{"formula": "Zr₂GaLiO₆", "sg": "No. 123", "xc": "SevenNet-0 (machine-learned potential)", "average volume per atom [Å3/atom]": 13.9}
{"formula": "VMoSe2Te2", "sg": "P-6m2", "xc": "rev-vdW-DF2", "average volume per atom [Å3/atom]": 22.7}
{"formula": "MoWS₂Te₂", "sg": "No. 156", "case": "[11̄00], [112̄0] shear strain component = +6.75%", "xc": "DFT (LDA)", "remark": "doubtful: the gap is so narrow that the bands may be crossed or inverted", "calculated lowest direct bandgap [eV]": 1.277}
{"formula": "GaB₅As₆", "sg": "No. 25", "case": "-1% [001] uniaxial strain", "xc": "DFT-r2SCAN", "longest As bond length in the first coordination shell [Å]": 2.317, "mean strain normal to the load axis [%]": 0.220}
{"formula": "beta-GaAlO₃", "xc": "DFT-PBE", "ΔEf [eV per atom]": -2.33}
{"formula": "CdCuO₂", "sg": "No. 129", "xc": "DFT-PBE", "electronic DOS in a window of about ±0.4 eV centered on the Fermi energy [states/eV per atom]": 0.416}
{"formula": "AlCu₃", "sg": "No. 123", "case": "-3% [001] uniaxial strain", "xc": "EAM (force field)", "remark": "without LO-TO splitting", "highest-frequency Γ mode without LO–TO splitting [1/cm]": 314}
{"formula": "orthorhombic PdTi martensite", "xc": "DFT-r2SCAN", "electronic DOS in a window of about ±0.2 eV centered on the Fermi energy [states/eV per atom]": 1.035, "average electron speed at the Fermi level [10⁵ m/s]": 3.174}
{"formula": "In₃NiCo₂", "sg": "No. 164", "xc": "DFT-PBE", "ΔEf [eV per atom]": 0.07}
{"formula": "TaNbO5", "sg": "Pm", "case": "+2% uniaxial strain along [100]", "xc": "DFT-PBEsol", "remark": "doubtful", "reciprocal of the direction-averaged inverse hole effective mass [m_0]": 2.044}
{"formula": "ZnGeN2", "sg": "R3m", "case": "+0.8% biaxial strain in the (0001) plane", "xc": "PET-MAD-S 1.6 (machine-learned potential)", "lowest zone-center optical phonon frequency (negative if imaginary) [1/cm]": 133.0}
{"formula": "MoZrLi₂O₄", "sg": "No. 187", "case": "(0001) in-plane biaxial strain of +1.5%", "xc": "DFT-PBEsol", "a [Å]": 2.977, "unit cell dimension c [Å]": 10.43, "density ρ [g/cm3]": 5.499, "average nearest-neighbour interatomic distance [Å]": 2.071, "minimum first-shell distance around Zr [Å]": 2.208, "longest Zr bond length in the first coordination shell [Å]": 2.208}
{"formula": "rhombohedral Sb", "sg": "No. 166", "case": "[0001], [11̄00] shear strain component = +6.75%", "xc": "DFT-PBEsol", "average nearest-neighbour interatomic distance [Å]": 2.909, "minimum first-shell distance around Sb [Å]": 2.909, "longest Sb bond length in the first coordination shell [Å]": 3.502}
{"formula": "Ta₃Nb₂", "sg": "No. 139", "xc": "PET-MAD-S 1.6 (machine-learned potential)", "lowest zone-center optical phonon frequency (negative if imaginary) [1/cm]": 72.44}
{"formula": "Ga₂FeSe₄", "sg": "No. 121", "xc": "DFT-PBEsol", "net magnetization [Bohr magnetons per atom]": 0.57}
{"formula": "MnP-type SnPd", "xc": "DFT-r2SCAN", "electronic DOS in a window of about ±0.2 eV centered on the Fermi energy [states/eV per atom]": 0.236}
{"formula": "GaIn₃As₃Sb", "sg": "No. 6", "xc": "PET-OMAD-S (machine-learned potential)", "lowest zone-center optical phonon frequency (negative if imaginary) [1/cm]": 32.79}
{"formula": "Al₂SeS", "sg": "No. 31", "xc": "DFT (LDA)", "remark": "doubtful", "effective mass of electrons [m_0]": 0.91}
{"formula": "Bi₆Cd₄ICl", "sg": "No. 5", "xc": "DFT-r2SCAN", "calculated lowest direct bandgap [eV]": 0.771}
{"formula": "MoW₂Si₆", "sg": "No. 21", "case": "-1% [001] uniaxial strain", "xc": "DFT-PBEsol", "longest Si bond length in the first coordination shell [Å]": 2.683, "mean strain normal to the load axis [%]": 0.278}
{"formula": "GeSi2O6", "sg": "C2/c", "xc": "DFT-r2SCAN", "effective mass of electrons [m_0]": 0.52}
{"formula": "Li₅In₃O₄", "sg": "No. 3", "xc": "DFT-r2SCAN", "electronic DOS in a window of about ±0.4 eV centered on the Fermi energy [states/eV per atom]": 0.120}
{"formula": "HfSSe", "case": "free-standing 2D crystal", "xc": "r²SCAN+SOC", "electron affinity χ [eV]": 5.68}
{"formula": "Sn₂ZrPb₃O₉", "sg": "No. 99", "xc": "DFT-PBEsol", "reciprocal of the direction-averaged inverse hole effective mass [m_0]": 0.974}